an isolated Pd adatom on Al(100) was studied in transition-state theory on PBEsol with r²SCAN+rVV10's prefactor (remark: the same calculation in r2SCAN+rVV10 missed its lab check on barriers; the adatom is partly embedded, or the surface buckles under it), where its rate constant k$_{hop}$(25 °C) per path, easiest direction equals 1.5e-13 s⁻¹, its rate constant k$_{hop}$(100 °C) per path, easiest direction equals 2e-08 s⁻¹, its rate constant k$_{hop}$(250 °C) per path, easiest direction equals 0.014 s⁻¹ and its rate constant k$_{hop}$(400 °C) per path, easiest direction equals 25 s⁻¹.
Fe adatom on adsorbate-free, siloxane-terminated α-quartz SiO$_{2}$(0001), single-adatom limit was studied in transition-state theory on rev-vdW-DF2 (remark: the same calculation in r2SCAN+rVV10 missed its lab check on barriers; the prefactor is assumed, and may be tenfold off; only a scale, as the barrier is under 3 kT), where its rate constant k$_{hop}$(25 °C) per path, easiest direction equals 4.8e+11 s⁻¹, its rate constant k$_{hop}$(100 °C) per path, easiest direction equals 1e+12 s⁻¹, its rate constant k$_{hop}$(250 °C) per path, easiest direction equals 2.5e+12 s⁻¹ and its rate constant k$_{hop}$(400 °C) per path, easiest direction equals 4.5e+12 s⁻¹.
Within transition-state theory on r²SCAN+rVV10 with RPBE's prefactor, a single Mn adatom on Ni(100) (remark: this method missed its lab check on barriers) is found to have a rate constant k$_{hop}$(25 °C) per path, easiest direction of 7500 s⁻¹, a rate constant k$_{hop}$(100 °C) per path, easiest direction of 400000 s⁻¹, a rate constant k$_{hop}$(250 °C) per path, easiest direction of 3.8e+07 s⁻¹ and a rate constant k$_{hop}$(400 °C) per path, easiest direction of 4.7e+08 s⁻¹.
Within transition-state theory on rev-vdW-DF2 with r²SCAN+rVV10's prefactor, a single Na adatom on Si(100)-(2×1):Cl (1 Cl per Si dimer atom) (remark: the same calculation in r2SCAN+rVV10 missed its lab check on barriers) is found to have a rate constant k$_{hop}$(25 °C) per path, easiest direction of 530 s⁻¹, a rate constant k$_{hop}$(100 °C) per path, easiest direction of 43000 s⁻¹, a rate constant k$_{hop}$(250 °C) per path, easiest direction of 6.5e+06 s⁻¹ and a rate constant k$_{hop}$(400 °C) per path, easiest direction of 1e+08 s⁻¹.
one Zn adatom on O/TiN(111) (θ_O = 1 ML, O on the sites of the next N layer) was studied in transition-state theory on r²SCAN+rVV10 (remark: this method missed its lab check on barriers; an idealized termination; the prefactor is assumed, and may be tenfold off; only a scale, as the barrier is under 3 kT), where its rate constant k$_{hop}$(25 °C) per path, easiest direction equals 6e+12 s⁻¹, its rate constant k$_{hop}$(100 °C) per path, easiest direction equals 7.5e+12 s⁻¹, its rate constant k$_{hop}$(250 °C) per path, easiest direction equals 1.1e+13 s⁻¹ and its rate constant k$_{hop}$(400 °C) per path, easiest direction equals 1.4e+13 s⁻¹.
an isolated Si adatom on Pd(111) was studied in transition-state theory on RPBE with PBEsol's prefactor (remark: the same calculation in r2SCAN+rVV10 missed its lab check on barriers; the slab's magnetism may be an artefact), where its rate constant k$_{hop}$(25 °C) per path, easiest direction equals 1.1e+09 s⁻¹, its rate constant k$_{hop}$(100 °C) per path, easiest direction equals 6e+09 s⁻¹, its rate constant k$_{hop}$(250 °C) per path, easiest direction equals 4.2e+10 s⁻¹ and its rate constant k$_{hop}$(400 °C) per path, easiest direction equals 1.2e+11 s⁻¹.
Within transition-state theory on PBEsol, a single Ta adatom on diamond(111), with one H on each top C atom (remark: the same calculation in r2SCAN+rVV10 missed its lab check on barriers; the prefactor is assumed, and may be tenfold off; only a scale, as the barrier is under 3 kT) is found to have a rate constant k$_{hop}$(25 °C) per path, easiest direction of 1.4e+12 s⁻¹, a rate constant k$_{hop}$(100 °C) per path, easiest direction of 2.3e+12 s⁻¹, a rate constant k$_{hop}$(250 °C) per path, easiest direction of 4.6e+12 s⁻¹ and a rate constant k$_{hop}$(400 °C) per path, easiest direction of 7.2e+12 s⁻¹.
Within transition-state theory on r²SCAN+rVV10, one Co atom adsorbed on two Nb monolayers grown pseudomorphically on Mo(110) (remark: not checked against measurements; functionals disagree on its spin; the added element's arrangement is assumed) is found to have a rate constant k$_{hop}$(25 °C) per path, easiest direction of 6.6e+07 s⁻¹, a rate constant k$_{hop}$(100 °C) per path, easiest direction of 4.9e+08 s⁻¹, a rate constant k$_{hop}$(250 °C) per path, easiest direction of 4.8e+09 s⁻¹ and a rate constant k$_{hop}$(400 °C) per path, easiest direction of 1.7e+10 s⁻¹.
Within transition-state theory on PBEsol with r²SCAN+rVV10's prefactor, a single Ga adatom on monolayer MoSe2 (remark: the same calculation in r2SCAN+rVV10 missed its lab check on barriers) is found to have a rate constant k$_{hop}$(25 °C) per path, easiest direction of 2.2e+09 s⁻¹, a rate constant k$_{hop}$(100 °C) per path, easiest direction of 1e+10 s⁻¹, a rate constant k$_{hop}$(250 °C) per path, easiest direction of 5.6e+10 s⁻¹ and a rate constant k$_{hop}$(400 °C) per path, easiest direction of 1.4e+11 s⁻¹.
a single Ag adatom on monolayer WSe$_{2}$ under 1.5% of biaxial tension was studied in transition-state theory on r²SCAN+rVV10 (remark: this method missed its lab check on barriers; only a scale, as the barrier is under 3 kT), where its rate constant k$_{hop}$(25 °C) per path, easiest direction equals 6.7e+10 s⁻¹, its rate constant k$_{hop}$(100 °C) per path, easiest direction equals 1.1e+11 s⁻¹, its rate constant k$_{hop}$(250 °C) per path, easiest direction equals 2e+11 s⁻¹ and its rate constant k$_{hop}$(400 °C) per path, easiest direction equals 2.8e+11 s⁻¹.
Within transition-state theory on RPBE with r²SCAN+rVV10's prefactor, a single Ag adatom on Pt(111) under 3% of biaxial compression (remark: not checked against measurements) is found to have a rate constant k$_{hop}$(25 °C) per path, easiest direction of 6.5e+10 s⁻¹.
Within transition-state theory on PBEsol with r²SCAN+rVV10's prefactor, a single Cu adatom on Nb(100) (remark: the same calculation in r2SCAN+rVV10 missed its lab check on barriers) is found to have a rate constant k$_{hop}$(25 °C) per path, easiest direction of 0.64 s⁻¹, a rate constant k$_{hop}$(100 °C) per path, easiest direction of 220 s⁻¹, a rate constant k$_{hop}$(250 °C) per path, easiest direction of 180000 s⁻¹ and a rate constant k$_{hop}$(400 °C) per path, easiest direction of 7.2e+06 s⁻¹.